Calculated properties

α-quartz SiO2 (P3221), interstitial Si, charge +1, spin 1/2, about C1 symmetry, nucleus: O with 2 Si at 1.59 to 1.60 Å, part of the defect, 3.18 Å from the atom with the most spin by r2SCAN on HSE06 geometries (remark: the state is in doubt; in a test radical the isotropic part was over 25% off the all-electron value) -> isotropic ¹⁷O HFCC -6.55 MHz, ¹⁷O axial hyperfine parameter b with A∥ = a + 2b -2.73 MHz
monoclinic HfO2 (P21/c), Ta on Hf's site, charge -1, spin 1, about C1 symmetry, nucleus: O with 3 Hf at 2.12 to 2.21 Å and 1 Ta at 2.24 Å, 2.24 Å from the atom with the most spin by HSE -> isotropic ¹⁷O HFCC 2.08 MHz, ¹⁷O axial hyperfine parameter b with A∥ = a + 2b 1.19 MHz, ¹⁷O quadrupolar coupling constant C_Q -1.22 MHz, electric field gradient asymmetry parameter 0.42, local spin population from Voronoi analysis 0.054 electrons, PAW-sphere s spin population of the atom -0.001 electrons
corundum (alumina), nearest-neighbor N_O–C_Al pair, charge +1, spin 1/2, about C1 symmetry, nucleus: O with 1 C at 1.31 Å and 2 Al at 2.02 to 2.21 Å, 2.3 Å from the atom with the most spin by PBEsol on HSE06 geometries (remark: this charge is never the stable one) -> isotropic ¹⁷O HFCC -1.53 MHz, ¹⁷O axial hyperfine parameter b with A∥ = a + 2b -6.46 MHz, ¹⁷O quadrupolar coupling constant C_Q -7.81 MHz, local spin population from Voronoi analysis 0.035 electrons